Calculated properties

Crystal, Symmetry, Method, Result
rhombohedral Au2IrMg4, R-3m, r²SCAN, spectral width of the hyperbolic regime 0.00 eV; average interband dielectric loss factor ε″ over the 800–2500 nm band 25
tetragonal Ni4FeTi5, P4/mmm, r²SCAN, average Bader volume per Ti atom 10.2 Å^3; average Bader volume per Fe atom 15.8 Å^3; average Bader volume per Ni atom 16.7 Å^3
monoclinic Zn7Au4Mg3, C2/m, r²SCAN, occupation n_5d per Au atom 9.8; band center ε_5d − EF of occupied Au states -5.20 eV; occupation n_3d per Zn atom 10; band center ε_3d − EF of occupied Zn states -7.82 eV
monoclinic CaH4I2O10·4H2O, C2/c, HSE, "calculated Eg (direct) 4.35 eV; calculated Eg^SOC 4.35 eV; calculated direct gap Eg,dir with spin-orbit coupling included 4.35 eV"
orthorhombic Zn5Co, Cmmm, r²SCAN, occupation n_3d per Co atom 8.1; band center ε_3d − EF of occupied Co states -1.96 eV; occupation n_3d per Zn atom 10; band center ε_3d − EF of occupied Zn states -7.93 eV
cubic VIrIn7O8, F-43m, r²SCAN, minimum vanadium–oxygen bond distance d_min 1.80 angstrom; minimum indium–oxygen bond distance d_min 2.11 angstrom; minimum indium–iridium bond distance d_min 2.56 angstrom
orthorhombic Ga2Cu3La3, Cmcm, r²SCAN, Fermi-level density of states 0.96 per eV per atom
cubic TaMgLaBaO6, F-43m, r²SCAN, calculated energy gap 3.69 eV